{"compound": "monoclinic ordered Cd0.5Zn0.5Cl2", "space_group": "C2/m, No. 12", "method": "PBEsol+D3(BJ)", "remark": "without LO-TO splitting", "highest zone-center phonon [cm-1]": 257}